- In-Ga-O in the amorphous phase (In:Ga at. ratio 1:2), defect-free: DFT (r2SCAN) (remark: such values missed their lab check; a learned potential made the glass) gallium-71 mean absolute C_Q (max of 8 quenched samples) 18.8 MHz, 1σ spread of the average magnitude of the ⁷¹Ga nuclear quadrupole coupling constant (C_Q) over 8 quenched structures 0.8 MHz